DFT results

r2SCAN meta-GGA gives ZrTi5C3 [C2/m] a magnetic moment of 0.00 μB per atom.
r2SCAN meta-GGA predicts that VMn7C [P4/mmm] has a bulk modulus of 106 GPa.